CoPt2O6, (10-10)-oriented film, thickness t ≈ 13 Å (ordered-cell indices), S substitution at the outermost O sites / HSE06 / net magnetization: 0.41 μB per atom
Co5Pd2 [C2/m] / HSE06 / net magnetization: 1.47 μB per atom
CoPtCu4 [P-3m1], (11-20) surface, 7.8 Å film / r²SCAN / net magnetization: 0.29 μB per atom
Ti2VSn2S10 [C2/m] / LDA / net magnetization: 0.07 μB per atom